Relaxed structures from a DFT study of interstitial H near the interface of Al2O3 on Si(001)

They can include metastable forms and reference structures, such as a clean host or a free molecule. Learned potentials proposed many of the starting structures, and made any amorphous part.

A periodic cell (Al54H5O93Si104, charge -1), relaxed in r2SCAN:
256
Lattice="10.8885 0 0 0 10.8885 0 0.0498 0.3116 31.9149" pbc="T T T"
O 4.073 7.097 0.073
Si 8.376 2.574 0.546
Si 0.264 5.298 0.508
Si 5.136 5.922 0.519
Si 6.026 10.431 0.49
Si 2.593 3.203 0.646
Si 7.764 8.765 0.607
Si 10.71 0.424 0.677
Si 3.074 8.257 0.676
Si 6.893 1.327 1.839
Si 1.42 6.961 1.777
Si 6.847 6.967 1.806
Si 1.468 1.551 1.91
Si 9.605 4.15 1.854
Si 9.523 9.679 1.863
Si 4.134 4.338 1.954
Si 4.34 9.668 1.98
Si 5.547 2.84 3.127
Si 8.249 5.585 3.131
Si 0.076 8.307 3.147
Si 2.877 0.158 3.198
Si 8.25 0.125 3.328
Si 0.053 2.844 3.295
Si 2.746 5.657 3.282
Si 5.584 8.257 3.342
Si 6.904 4.209 4.513
Si 9.607 6.945 4.53
Si 1.464 9.668 4.518
Si 4.198 1.532 4.564
Si 1.431 4.237 4.61
Si 4.155 6.945 4.644
Si 9.618 1.485 4.656
Si 6.931 9.625 4.671
Si 0.126 0.112 5.938
Si 5.547 0.151 5.934
Si 2.822 2.867 5.935
Si 8.246 2.879 5.944
Si 5.544 5.549 5.921
Si 0.074 5.602 5.934
Si 2.804 8.331 5.944
Si 8.299 8.271 5.98
Si 1.476 1.484 7.299
Si 6.905 1.498 7.31
Si 4.192 4.208 7.295
Si 9.622 4.23 7.298
Si 1.458 6.948 7.299
Si 6.908 6.907 7.302
Si 9.666 9.647 7.31
Si 4.188 9.678 7.288
Si 0.098 2.85 8.646
Si 2.836 5.575 8.644
Si 5.548 8.3 8.639
Si 2.845 0.128 8.656
Si 8.293 0.127 8.65
Si 5.542 2.857 8.661
Si 8.277 5.571 8.671
Si 0.123 8.301 8.673
Si 4.188 1.492 10.013
Si 9.64 1.486 10.034
Si 1.47 4.207 10
Si 6.927 4.197 10.013
Si 4.208 6.928 10.007
Si 9.641 6.95 10.017
Si 1.502 9.648 10.016
Si 6.935 9.643 10.006
Si 5.597 0.158 11.334
Si 0.148 0.119 11.363
Si 2.812 2.834 11.367
Si 8.253 2.835 11.399
Si 0.115 5.582 11.35
Si 5.606 5.586 11.356
Si 2.838 8.264 11.373
Si 8.291 8.288 11.397
Si 4.247 4.182 12.64
Si 4.25 9.659 12.628
Si 9.618 4.25 12.7
Si 9.682 9.656 12.723
Si 1.455 1.485 12.772
Si 6.908 1.473 12.798
Si 1.468 6.898 12.754
Si 6.973 6.898 12.788
Si 2.911 5.492 13.99
Si 5.621 8.367 14.009
Si 2.911 10.968 14.01
Si 5.488 2.841 14.12
Si 10.909 2.894 14.069
Si 0.069 8.245 14.112
Si 8.34 11.01 14.105
Si 8.323 5.515 14.208
Si 4.235 6.964 15.24
Si 1.507 9.636 15.334
Si 1.568 4.105 15.359
Si 7.004 9.655 15.429
Si 4.245 1.367 15.477
Si 9.538 1.598 15.531
Si 6.869 4.137 15.539
Si 9.67 6.903 15.63
Si 0.537 0.565 16.397
Si 2.298 2.184 16.598
Si 5.779 5.91 16.629
Si 2.712 8.083 16.599
Si 0.573 5.735 16.682
Si 5.68 10.962 16.795
Si 8.054 8.129 16.944
Si 7.892 2.591 17.082
O 1.616 6.944 17.116
O 6.91 6.961 17.243
O 6.865 1.288 17.568
H 0.212 0.261 17.824
H 5.013 5.387 17.779
O 3.539 8.625 17.846
O 0.408 5.015 18.151
O 2.244 2.276 18.289
O 8.546 8.804 18.329
O 8.248 3.271 18.496
H 4.542 1.663 18.954
Al 1.56 0.841 19.321
O 4.921 0.839 19.283
Al 0.946 3.639 19.259
O 1.493 10.012 19.324
Al 6.848 0.906 19.438
Al 3.655 8.268 19.508
O 8.667 0.628 19.669
O 0.265 2.046 19.676
O 2.375 4.656 19.678
Al 1.064 6.069 19.719
O 5.351 7.592 19.683
O 5.285 4.705 19.872
O 7.854 5.575 19.894
Al 8.579 9.659 19.884
Al 6.185 6.122 20.093
O 10.613 7.25 20.07
O 2.171 7.465 20.057
Al 7.679 3.744 20.179
O 6.798 10.129 20.214
O 6.617 2.328 20.442
Al 0.79 8.789 20.373
O 0.063 4.754 20.498
Al 3.798 4.441 20.641
O 2.635 1.017 20.748
Al 9.768 1.573 20.663
Al 9.091 6.582 20.719
Al 4.202 0.225 20.769
O 4.198 9.392 20.791
O 10.106 9.664 20.811
Al 5.966 8.743 20.964
O 8.036 8.101 21.081
O 9.08 3.128 21.251
O 4.04 3.019 21.676
O 6.101 6.589 21.849
O 5.189 0.739 22.119
O 10.538 0.944 22.116
Al 2.574 2.081 22.127
Al 5.808 2.523 22.129
O 6.897 4.062 22.132
O 3.387 5.539 22.064
Al 10.473 4.38 22.156
O 1.317 9.244 22.154
O 1.383 3.366 22.254
O 9.055 5.674 22.279
Al 10.563 10.041 22.529
Al 4.648 6.486 22.807
O 6.171 9.159 22.754
Al 8.146 8.438 22.872
O 7.351 1.684 23.027
Al 8.298 3.141 23.036
Al 2.123 4.761 23.027
Al 6.646 10.956 23.008
Al 7.204 5.578 23.13
O 0.67 5.696 23.062
O 9.939 8.334 23.207
O 3.942 7.959 23.34
O 8.304 10.206 23.282
Al 2.392 8.786 23.428
O 2.004 1.114 23.459
O 10.042 3.164 23.563
Al 0.224 1.704 23.716
O 5.246 2.751 24.015
Al 10.845 7.032 23.979
O 7.615 7.166 23.985
O 5.438 5.585 24.064
Al 4.948 9.207 24.299
O 10.651 10.835 24.312
O 2.909 4.085 24.435
O 7.915 4.367 24.369
O 1.422 7.888 24.619
O 3.196 9.892 24.61
O 5.76 10.822 24.621
Al 4.678 4.214 24.738
Al 9.042 10.465 24.881
Al 5.056 1.435 25.127
Al 2.146 0.479 25.15
O 10.216 6.183 25.392
O 0.948 2.016 25.511
Al 8.836 5.088 25.631
Al 7.34 7.68 25.663
O 5.657 8.298 25.683
O 3.426 1.609 25.765
O 8.494 9.04 25.76
Al 2.244 3.177 25.918
O 8.521 0.612 26.229
Al 1.919 8.407 26.266
O 1.432 10.194 26.445
O 4.42 4.351 26.516
O 1.806 4.949 26.538
O 7.685 6.124 26.485
O 5.846 2.042 26.601
O 3.41 7.452 26.798
O 9.836 4.25 26.853
Al 0.241 5.738 26.945
Al 3.335 5.713 27.105
Al 7.319 1.384 27.208
O 0.734 7.511 27.235
Al 8.182 9.757 27.417
Al 5.144 8.124 27.453
Al 4.671 2.869 27.696
Al 0.375 10.882 27.724
O 2.679 2.931 27.797
O 7.193 8.306 27.756
Al 9.646 2.986 28.019
O 9.91 9.733 27.983
O 7.935 2.66 28.202
Al 7.573 6.604 28.209
O 7.008 10.903 28.247
O 5.6 6.543 28.274
O 10.568 1.516 28.367
O 4.628 9.439 28.408
Al 10.593 8.142 28.534
O 9.388 6.902 28.583
O 0.491 5.228 28.712
O 4.381 1.359 28.792
O 3.27 5.296 28.895
O 1.764 10.94 28.916
Al 2.655 1.547 28.972
O 5.558 3.776 28.97
Al 1.869 4.203 28.995
Al 5.41 10.765 29.139
O 7.923 5.224 29.314
Al 4.967 5.4 29.432
Al 7.239 3.641 29.55
Al 9.776 5.41 29.642
O 9.885 3.519 29.706
O 0.55 8.567 29.922
O 1.603 2.668 29.951
Al 10.803 2.054 30.197
Al 1.401 9.934 30.366
O 5.698 10.94 30.846
O 0.386 0.404 31.026
O 5.551 5.541 31.028
H 8.228 8.713 31.131
O 7.526 3.152 31.163
O 10.285 6.023 31.178
H 3.471 2.916 31.475
O 2.658 9.616 31.456
O 9.783 1.963 31.875
O 1.542 4.584 31.888

A periodic cell (Al54H5O93Si104, charge +1), relaxed in r2SCAN:
256
Lattice="10.8885 0 0 0 10.8885 0 0.0498 0.3116 31.9149" pbc="T T T"
O 4.046 7.077 0.087
Si 8.363 2.565 0.541
Si 0.252 5.287 0.512
Si 5.115 5.906 0.522
Si 6.008 10.42 0.483
Si 7.74 8.748 0.611
Si 10.693 0.418 0.675
Si 2.575 3.183 0.664
Si 3.053 8.243 0.683
Si 6.872 1.318 1.833
Si 1.398 6.949 1.785
Si 6.819 6.955 1.815
Si 1.442 1.537 1.926
Si 9.582 4.142 1.854
Si 9.497 9.67 1.864
Si 4.112 4.324 1.966
Si 4.32 9.658 1.98
Si 5.522 2.82 3.131
Si 8.22 5.569 3.134
Si 0.044 8.293 3.148
Si 2.85 0.138 3.204
Si 8.216 0.112 3.328
Si 0.021 2.832 3.3
Si 2.717 5.643 3.29
Si 5.553 8.244 3.346
Si 6.873 4.192 4.516
Si 9.574 6.931 4.533
Si 1.431 9.65 4.522
Si 4.169 1.511 4.571
Si 1.397 4.222 4.617
Si 4.122 6.933 4.649
Si 9.582 1.472 4.657
Si 6.894 9.613 4.678
Si 0.087 0.096 5.937
Si 2.787 2.846 5.936
Si 5.508 5.531 5.921
Si 0.034 5.586 5.942
Si 5.505 0.128 5.955
Si 8.21 2.862 5.95
Si 2.763 8.311 5.952
Si 8.262 8.254 5.981
Si 1.435 1.467 7.298
Si 6.87 1.482 7.318
Si 4.154 4.189 7.293
Si 9.581 4.213 7.308
Si 1.418 6.929 7.306
Si 6.868 6.89 7.3
Si 9.627 9.632 7.308
Si 4.135 9.653 7.309
Si 2.792 5.545 8.646
Si 5.504 8.269 8.648
Si 2.78 0.109 8.674
Si 8.259 0.11 8.655
Si 0.062 2.833 8.651
Si 5.498 2.839 8.664
Si 8.225 5.555 8.679
Si 0.074 8.285 8.676
Si 4.136 1.476 10.01
Si 9.607 1.472 10.04
Si 1.431 4.184 10.013
Si 6.878 4.178 10.023
Si 4.16 6.888 10.015
Si 9.596 6.931 10.016
Si 1.429 9.628 10.043
Si 6.887 9.629 9.996
Si 5.543 0.139 11.327
Si 2.769 2.801 11.387
Si 8.225 2.828 11.398
Si 5.537 5.538 11.39
Si 0.069 5.566 11.353
Si 2.783 8.231 11.367
Si 8.23 8.274 11.394
Si 0.078 10.996 11.416
Si 4.21 9.613 12.603
Si 4.185 4.128 12.698
Si 9.592 4.231 12.705
Si 1.437 1.452 12.809
Si 6.858 1.469 12.766
Si 1.42 6.875 12.755
Si 6.943 6.858 12.769
Si 9.582 9.632 12.76
Si 2.838 5.465 14.031
Si 5.537 8.313 14.006
Si 2.87 10.862 14.038
Si 10.878 2.878 14.091
Si 0.022 8.242 14.111
Si 8.222 0.143 14.163
Si 5.502 2.82 14.161
Si 8.286 5.506 14.203
Si 4.166 6.932 15.268
Si 1.487 4.115 15.422
Si 6.944 9.537 15.403
Si 1.43 9.606 15.379
Si 4.178 1.337 15.456
Si 9.479 1.605 15.534
Si 6.863 4.166 15.566
Si 9.6 6.936 15.599
Si 0.411 0.52 16.422
Si 2.196 2.103 16.543
Si 2.681 8.091 16.64
Si 0.5 5.785 16.749
Si 5.721 5.894 16.651
Si 7.975 8.123 17.022
Si 7.979 2.708 17.113
O 1.587 6.952 17.206
O 6.873 6.931 17.267
O 6.877 1.459 17.611
Si 5.147 1.556 17.622
H 0.109 0.219 17.844
H 4.907 2.998 17.831
H 4.957 5.361 17.791
O 3.595 8.678 17.81
O 2.553 1.907 18.135
O 0.269 5.09 18.207
O 8.544 8.804 18.347
O 8.433 3.348 18.507
O 5.067 0.666 19.002
Al 1.677 0.868 19.301
O 1.514 10.053 19.287
Al 0.702 3.82 19.437
Al 7.003 0.88 19.492
Al 3.753 8.3 19.481
O 8.78 0.629 19.626
O 0.369 2.112 19.609
O 5.45 7.641 19.633
O 2.275 4.655 19.654
Al 1.114 6.201 19.693
O 5.224 4.808 19.834
O 7.9 5.586 19.899
Al 8.659 9.612 19.938
O 10.671 7.363 20.031
O 2.26 7.523 20.039
Al 6.229 6.144 20.096
Al 7.771 3.763 20.199
O 6.648 2.364 20.348
O 6.918 10.135 20.272
Al 0.857 8.865 20.392
Al 4.321 0.279 20.603
Al 9.875 1.565 20.648
Al 3.755 4.472 20.601
O 10.844 4.976 20.578
O 2.75 1.05 20.7
Al 9.21 6.536 20.727
O 4.28 9.444 20.729
O 10.174 9.722 20.833
Al 6.021 8.744 20.98
O 8.141 8.087 21.083
O 9.166 3.12 21.223
O 4.073 3.068 21.642
O 6.125 6.645 21.827
O 5.287 0.777 21.974
O 3.386 5.586 22.021
O 10.642 0.977 22.102
Al 2.615 2.108 22.091
Al 5.844 2.557 22.086
O 1.421 3.436 22.143
O 6.958 4.082 22.074
O 1.373 9.283 22.156
Al 10.509 4.44 22.253
O 9.07 5.681 22.32
Al 10.61 10.067 22.556
O 6.219 9.18 22.741
Al 4.667 6.505 22.78
Al 8.213 8.44 22.878
Al 6.697 10.974 22.949
O 7.402 1.704 22.956
Al 8.342 3.154 23.031
Al 2.164 4.786 23.013
Al 7.238 5.597 23.129
O 0.708 5.714 23.114
O 10.001 8.348 23.216
O 8.364 10.225 23.245
O 3.983 7.988 23.314
O 2.049 1.177 23.446
Al 2.44 8.819 23.436
O 10.089 3.178 23.568
Al 0.268 1.712 23.742
O 5.289 2.76 23.967
O 5.465 5.575 24.008
Al 10.894 7.066 24.03
O 7.639 7.182 23.983
Al 4.995 9.236 24.278
O 10.675 10.862 24.306
O 2.939 4.08 24.398
O 7.939 4.367 24.356
O 1.473 7.924 24.631
O 3.254 9.944 24.577
O 5.802 10.862 24.552
Al 4.706 4.214 24.713
Al 9.059 10.494 24.871
Al 2.21 0.509 25.146
Al 5.105 1.459 25.104
O 10.227 6.202 25.408
O 0.992 2.028 25.506
Al 8.85 5.094 25.634
Al 7.362 7.698 25.668
O 5.68 8.325 25.667
O 8.511 9.066 25.735
O 3.479 1.645 25.752
Al 2.28 3.203 25.915
O 8.546 0.644 26.207
Al 1.952 8.421 26.292
O 1.482 10.216 26.435
O 4.429 4.355 26.486
O 1.825 4.966 26.509
O 7.687 6.122 26.47
O 5.885 2.065 26.578
O 9.855 4.251 26.845
O 3.442 7.459 26.791
Al 0.259 5.743 26.954
Al 3.351 5.72 27.095
Al 7.346 1.398 27.204
O 0.765 7.519 27.242
Al 5.165 8.13 27.44
Al 8.207 9.765 27.404
Al 4.692 2.872 27.676
O 7.225 8.306 27.722
Al 0.406 10.89 27.716
O 2.695 2.94 27.791
Al 9.668 2.991 28.018
O 9.937 9.739 27.957
O 7.957 2.666 28.204
Al 7.589 6.601 28.2
O 7.031 10.907 28.23
O 5.625 6.554 28.273
O 10.595 1.522 28.36
O 4.649 9.446 28.391
Al 10.605 8.148 28.53
O 9.413 6.891 28.558
O 0.514 5.222 28.709
O 4.404 1.363 28.769
O 3.288 5.302 28.881
O 1.782 10.941 28.921
Al 2.678 1.549 28.966
O 5.574 3.785 28.95
Al 1.893 4.201 29
Al 5.429 10.77 29.125
O 7.938 5.23 29.314
Al 4.983 5.406 29.424
Al 7.251 3.646 29.544
Al 9.791 5.408 29.638
O 9.903 3.52 29.709
O 0.539 8.576 29.929
O 1.628 2.667 29.952
Al 10.823 2.056 30.194
Al 1.401 9.938 30.369
O 5.694 10.933 30.839
O 0.388 0.409 31.031
O 5.538 5.531 31.033
H 8.211 8.684 31.141
O 7.52 3.151 31.159
O 10.287 6.021 31.178
H 3.462 2.884 31.508
O 2.646 9.609 31.47
O 9.773 1.959 31.879
O 1.527 4.564 31.906

A periodic cell (Al54H5O93Si104, charge +1), relaxed in HSE06:
256
Lattice="10.8885 0 0 0 10.8885 0 0.0498 0.3116 31.9149" pbc="T T T"
O 1.462 4.255 0.028
O 4.041 7.09 0.115
Si 0.241 5.293 0.527
Si 5.115 5.923 0.537
Si 6.006 10.427 0.508
Si 8.373 2.574 0.563
Si 10.695 0.438 0.702
Si 2.564 3.199 0.702
Si 3.043 8.246 0.713
Si 7.74 8.773 0.657
Si 6.87 1.335 1.85
Si 1.387 6.959 1.81
Si 6.811 6.979 1.844
Si 9.574 4.164 1.878
Si 9.495 9.7 1.904
Si 1.436 1.56 1.963
Si 4.114 4.346 1.985
Si 4.309 9.678 1.997
Si 2.853 0.166 3.231
Si 5.527 2.846 3.152
Si 8.218 5.598 3.159
Si 0.047 8.319 3.176
Si 0.018 2.865 3.326
Si 2.72 5.668 3.311
Si 8.214 0.145 3.357
Si 5.55 8.276 3.37
Si 6.872 4.225 4.538
Si 1.433 9.683 4.546
Si 4.17 1.547 4.595
Si 1.397 4.257 4.64
Si 9.572 6.964 4.558
Si 9.579 1.51 4.683
Si 4.119 6.968 4.67
Si 6.889 9.649 4.705
Si 5.512 5.573 5.939
Si 0.091 0.138 5.955
Si 5.507 0.172 5.982
Si 2.789 2.889 5.959
Si 8.212 2.905 5.973
Si 0.04 5.626 5.965
Si 8.264 8.295 6.004
Si 2.767 8.352 5.973
Si 1.435 1.512 7.319
Si 6.872 1.534 7.341
Si 4.155 4.24 7.312
Si 9.582 4.258 7.328
Si 6.868 6.934 7.323
Si 1.419 6.98 7.328
Si 4.134 9.698 7.333
Si 9.629 9.68 7.327
Si 2.781 0.158 8.694
Si 8.263 0.162 8.671
Si 0.062 2.88 8.669
Si 5.504 2.899 8.681
Si 2.806 5.611 8.663
Si 8.235 5.604 8.696
Si 0.082 8.342 8.694
Si 5.511 8.324 8.668
Si 4.152 1.524 10.017
Si 1.44 4.245 10.009
Si 6.874 4.247 10.046
Si 4.164 6.961 10.046
Si 9.598 6.993 10.028
Si 6.898 9.684 10.017
Si 9.601 1.524 10.063
Si 1.424 9.692 10.072
Si 5.556 0.194 11.343
Si 0.085 5.633 11.341
Si 0.064 0.162 11.446
Si 2.787 2.867 11.364
Si 8.206 2.876 11.41
Si 5.567 5.636 11.415
Si 2.796 8.318 11.399
Si 8.244 8.333 11.407
Si 4.205 4.199 12.671
Si 9.574 4.311 12.666
Si 4.217 9.71 12.656
Si 1.445 1.536 12.779
Si 6.861 1.508 12.809
Si 1.423 6.953 12.755
Si 6.933 6.989 12.828
Si 9.558 9.695 12.807
Si 2.9 0.136 14.045
Si 10.881 2.96 14.004
Si 2.864 5.539 13.981
Si 0.035 8.308 14.125
Si 5.558 8.441 14.085
Si 8.18 0.15 14.22
Si 5.499 2.899 14.151
Si 8.318 5.598 14.182
Si 1.463 4.217 15.316
Si 4.202 6.969 15.251
Si 1.498 9.681 15.34
Si 9.56 1.633 15.436
Si 4.13 1.53 15.543
Si 6.911 4.216 15.517
Si 9.629 6.983 15.624
Si 6.797 9.72 15.687
Si 0.523 0.618 16.368
Si 2.17 2.331 16.546
Si 5.776 5.929 16.627
Si 2.716 8.133 16.593
Si 0.534 5.84 16.689
Si 8.08 2.707 16.961
Si 8.02 8.143 16.976
Si 5.639 0.502 17.056
O 1.597 7.029 17.13
O 6.897 6.963 17.285
O 7.024 1.434 17.492
H 0.186 0.374 17.806
H 5.011 5.373 17.76
O 3.607 8.699 17.806
O 0.414 5.085 18.142
O 2.123 2.425 18.217
O 8.588 8.796 18.332
O 8.573 3.312 18.365
O 5.207 0.499 18.71
Al 1.595 0.899 19.248
Al 0.943 3.67 19.222
O 1.475 10.078 19.308
Al 7.001 0.94 19.388
Al 3.683 8.254 19.459
O 8.747 0.641 19.649
O 0.333 2.063 19.728
O 2.361 4.719 19.662
Al 1.064 6.104 19.683
O 5.348 7.501 19.722
H 5.643 3.774 19.802
O 5.201 4.674 19.855
O 7.888 5.512 19.851
Al 8.639 9.618 19.884
Al 8.004 3.704 20.008
O 2.189 7.499 20.003
O 6.615 2.526 20.125
O 10.637 7.274 20.063
Al 6.254 6.081 20.151
O 6.908 10.133 20.188
Al 4.4 0.273 20.361
Al 0.825 8.821 20.358
O 2.861 1.111 20.507
O 0.031 4.778 20.462
O 4.278 9.459 20.611
Al 9.874 1.498 20.683
Al 3.67 4.451 20.726
Al 9.15 6.539 20.713
O 10.129 9.661 20.817
Al 5.988 8.774 20.89
O 8.057 8.033 21.042
O 9.147 3.053 21.205
O 4.118 3.035 21.66
O 5.365 0.78 21.763
O 6.132 6.471 21.866
Al 2.66 2.019 22.026
O 10.616 0.885 22.119
Al 5.867 2.538 22.126
O 1.521 3.38 22.131
O 6.937 4.019 22.122
Al 10.543 4.373 22.144
O 3.4 5.556 22.101
O 1.342 9.216 22.136
O 9.084 5.61 22.246
Al 10.585 9.987 22.548
O 6.194 9.136 22.658
Al 4.695 6.467 22.847
Al 8.167 8.392 22.845
O 7.406 1.659 22.877
Al 6.687 10.931 22.86
Al 8.359 3.122 22.988
Al 2.155 4.724 23.064
Al 7.237 5.521 23.143
O 0.7 5.652 23.066
O 9.963 8.277 23.181
O 8.332 10.169 23.229
O 3.982 7.967 23.272
O 2.066 1.085 23.374
Al 2.416 8.765 23.413
O 10.123 3.123 23.481
Al 0.283 1.648 23.704
O 5.303 2.706 23.981
Al 10.881 7.002 23.991
O 7.622 7.132 23.957
O 5.469 5.536 24.083
Al 4.97 9.205 24.248
O 7.991 4.315 24.345
O 10.666 10.795 24.3
O 2.954 4.04 24.435
O 5.747 10.838 24.435
O 1.46 7.862 24.603
O 3.224 9.872 24.572
Al 4.716 4.155 24.744
Al 9.044 10.438 24.852
Al 2.196 0.453 25.116
Al 5.097 1.405 25.11
O 1.011 1.978 25.439
O 10.252 6.144 25.388
Al 8.874 5.052 25.631
O 5.675 8.309 25.632
O 3.468 1.578 25.722
Al 7.354 7.655 25.65
O 8.51 9.009 25.709
Al 2.294 3.136 25.921
O 8.494 0.574 26.184
Al 1.95 8.378 26.267
O 7.7 6.081 26.444
O 1.48 10.175 26.434
O 4.447 4.295 26.509
O 1.84 4.906 26.535
O 5.87 1.991 26.591
O 9.87 4.205 26.838
O 3.444 7.413 26.769
Al 0.273 5.703 26.95
Al 3.373 5.675 27.102
Al 7.343 1.347 27.221
O 0.768 7.479 27.224
Al 5.17 8.095 27.423
Al 8.201 9.725 27.375
Al 4.706 2.831 27.71
O 7.215 8.258 27.675
Al 0.413 10.842 27.733
O 2.707 2.879 27.78
O 9.929 9.702 27.919
Al 9.672 2.957 28.023
O 7.96 2.629 28.197
O 5.623 6.51 28.247
Al 7.595 6.56 28.174
O 7.042 10.856 28.242
O 10.6 1.488 28.351
O 4.674 9.41 28.38
O 9.413 6.861 28.54
Al 10.602 8.118 28.505
O 0.516 5.194 28.703
O 4.408 1.326 28.792
O 3.303 5.254 28.877
O 1.781 10.916 28.935
Al 2.681 1.516 28.983
O 5.59 3.754 28.971
Al 1.897 4.169 28.968
Al 5.438 10.726 29.147
O 7.948 5.199 29.291
Al 4.997 5.381 29.433
Al 7.274 3.617 29.552
Al 9.8 5.387 29.636
O 9.904 3.493 29.699
O 1.631 2.653 29.938
O 0.521 8.589 29.892
Al 10.83 2.042 30.207
Al 1.382 9.927 30.391
O 5.704 10.906 30.853
O 5.535 5.562 31.036
O 0.387 0.411 31.053
O 7.542 3.155 31.169
O 10.295 6.003 31.17
H 8.219 8.713 31.19
H 3.429 2.892 31.535
O 2.62 9.589 31.486
O 9.788 1.976 31.894
